r2SCAN meta-GGA run on Ag₃Ta₅ (C2/m), (010) in-plane biaxial strain of -0.8% finished: cell length a = 10.08 angstrom, b lattice parameter = 4.738 angstrom, length of lattice vector c = 6.399 angstrom, ρ_calc = 14.48 g/cc, mean NN distance = 2.678 angstrom, d_min(Ta–first shell) = 2.620 angstrom